Computed values

Formula, System, Method, Remark, Interatomic distance from P averaged over its first nearest neighbors (1NN) [Å], off-centre displacement of phosphorus [Å], mag. moment/dopant [μB], Mean NN distance d_NN of the replaced atom (undoped host) [Å]
2H-MoTe2 (space group P63/mmc) with P replacing 1.56% of the Te atoms (4.1×10²⁰ cm⁻³), "bulk, supercell model with neutral dopants, fixed undoped r2SCAN+rVV10 lattice, Wyckoff site symmetry 3m", r2SCAN+rVV10, not checked against measurements, 2.395, 0.45, 0.98, 2.722